Relaxed structures from a DFT study of a free-standing (110) film of 6 cation layers cut from tetragonal (P42/nmc) HfO2; indexed on a 3.6 × 3.6 × 5.2 Å cell, with 1 × (O replaced by 2 Cl) on each face per 26 Å² cell

They can include metastable forms, forms that only their symmetry keeps from distorting, and reference structures, such as a clean host or a free molecule. Many lattices were held, and may come from another functional. Learned potentials proposed many of the starting structures, and made any amorphous part.

A film (4 Cl, 12 Hf and 22 O atoms), relaxed in r2SCAN+rVV10:
38
Lattice="5.0421 0 0 0 5.1571 0 0 0 30.1" pbc="T T F"
Cl 1.14 1.555 6.985
Cl 3.358 3.679 7.065
O 0.733 4.299 8.039
Hf 5.024 2.747 8.843
Hf 2.292 5.007 8.877
O 3.677 1.248 9.736
O 1.168 1.368 9.891
O 3.664 3.87 10.101
O 1.187 3.84 10.379
Hf 4.929 0.16 11.156
Hf 2.469 2.4 11.229
O 4.305 1.902 12.148
O 1.767 0.652 12.174
O 4.28 4.462 12.881
O 1.797 3.21 12.97
Hf 4.979 2.734 13.894
Hf 2.446 4.977 13.891
O 3.715 1.216 14.844
O 1.195 1.338 14.865
O 3.717 3.796 15.257
O 1.192 3.921 15.287
Hf 4.965 0.159 16.236
Hf 2.457 2.404 16.231
O 1.752 0.671 17.231
O 4.306 1.915 17.184
O 4.288 4.467 17.941
O 1.772 3.222 17.976
Hf 4.996 2.726 18.923
Hf 2.416 4.973 18.942
O 3.668 1.256 19.764
O 1.172 1.305 20.037
O 3.728 3.802 20.233
O 1.217 3.937 20.394
Hf 4.844 0.148 21.285
Hf 2.542 2.42 21.27
O 4.02 1.626 22.15
Cl 1.41 1.094 23.08
Cl 3.625 4.088 23.115

A film (4 Cl, 12 Hf and 22 O atoms), relaxed in r2SCAN+rVV10:
38
Lattice="5.0421 0 0 0 5.1571 0 0 0 30.4" pbc="T T F"
Cl 0.973 0.462 7.015
Cl 3.953 3.327 7.145
O 3.346 0.856 8.111
Hf 4.882 1.642 8.889
Hf 2.68 4.433 8.957
O 1.26 3.062 9.762
O 1.22 0.466 9.932
O 3.752 2.997 10.204
O 3.827 0.376 10.455
Hf 2.354 1.713 11.226
Hf 0.205 4.241 11.261
O 0.748 2.457 12.233
O 1.788 5.049 12.264
O 3.271 1.819 13.043
O 4.311 4.373 13.065
Hf 2.723 0.013 14.054
Hf 4.859 2.586 14.062
O 1.232 1.3 14.949
O 1.313 3.877 14.947
O 3.836 1.229 15.459
O 3.756 3.805 15.471
Hf 0.207 5.094 16.35
Hf 2.343 2.52 16.36
O 1.806 0.707 17.349
O 0.771 3.32 17.376
O 3.301 2.637 18.141
O 4.332 0.072 18.178
Hf 2.711 0.829 19.162
Hf 4.864 3.462 19.182
O 1.25 2.112 19.952
O 1.285 4.726 20.232
O 3.782 2.109 20.493
O 3.765 4.7 20.64
Hf 0.16 0.939 21.474
Hf 2.372 3.302 21.526
O 0.902 2.451 22.356
Cl 1.436 4.941 23.286
Cl 3.539 2.085 23.385
